First-principles data

crystal & functional & VBM of Ag2ZnSnS4 relative to ZnAl2Te4 [eV] & CBM of Ag2ZnSnS4 relative to ZnAl2Te4 [eV] \\
\hline
tetragonal Ag2ZnSnS4(110) on a tetragonal ZnAl2Te4(100) substrate & r²SCAN+rVV10 with HSE06 band edges & 0.01 & -0.86 \\